DFT results

Formula	System	Theory	Remark	Harmonic free energy of adsorption at 10 Pa and 200 °C [eV]	Harmonic free energy of adsorption at 10 Pa and 300 °C [eV]	Harmonic free energy of adsorption at 10 Pa and 400 °C [eV]
Ru(tmm)(CO)3 adsorbed on Ru(10-11)	tmm: trimethylenemethane	rev-vdW-DF2	this method missed its lab check on binding energies	-2.90	-2.59	-2.28